Computed values

crystal; method; result
film of TiN(100) on Mo2N(001); r²SCAN+rVV10; "work of separation 3.92 J/m²; shortest distance across 2.09 Å; contact potential -0.937 eV"
film of Sr3V2O8(0001) on Ba3V2O8(0001); r²SCAN+rVV10; "work of separation 1.55 J/m²; shortest distance across 2.65 Å; interface dipole 0.254 eV"
film of HfN(100) on V2AlC(0001); r²SCAN+rVV10; "work of separation 3.02 J/m²; shortest distance across 2.29 Å; contact potential -2.65 eV"
film of MgS(100) on ZnAl2S4(100); r²SCAN+rVV10; "work of separation 0.396 J/m²; shortest distance across 2.42 Å; interface dipole -0.792 eV"